Simulation summary

otherwise H-covered Si(001)-2×1, with its top layer of Ge, band of the symmetric B-H stretch of BH2 bonded to two Ge (one mode per cell) at the reacting site after the step B2H6(g) → BH3* + BH3(g) (at the two atoms of one dimer (bare Ge and bare Ge)), 2.4 nm² cell; r²SCAN+rVV10 (remark: not checked against measurements; this method's intensities are noisy on Si and Ge, and weak ones by twofold or more; the product may have lower forms); surface-normal component of the infrared intensity per cell 21 km/mol
Ta₅₄Al₃₆C₁₀ in amorphous form, melt-quenched; LDA on PBEsol geometries (remark: a learned potential made the glass); N(EF) 0.55 states/(eV atom)
gaseous Bi(OMe)2, name: dimethoxobismuth; ωB97M-V without VV10//ωB97X-D3(BJ) (remark: not checked against measurements); orientationally averaged static electronic polarizability 11.9 Å³
gas-phase dissociative ionization e⁻ + MoCpH(CO)2 → MoCp(CO)2 + H⁺ + 2 e⁻; r²SCAN-D4//ωB97X-D3(BJ) (remark: not checked against measurements; a ground state's spin is unsure); reaction threshold energy from thermochemistry at 0 K 16.28 eV